1. β-Si$_{3}$N$_{4}$(0001) functionalized with NH$_{2}$ at 6.0/nm² and NH at 6.0/nm², band of the symmetric N-H stretch of NH2 bonded to Hf (one mode per cell) at the reacting site before the step N-Hf(NH2)(NEtMe)2* + NH3 → N-Hf(NH2)2(NEtMe)* + HNEtMe (earlier: Hf(NEtMe)4 binds at N-H and loses NEtMe as HNEtMe, then NH3 replaces the grafted group's NEtMe with NH2, releasing HNEtMe), cell covering 1.5 square nanometres: rev-vdW-DF2 d$_{avg}$ of the bonds involved in the stretching mode 1.023 Å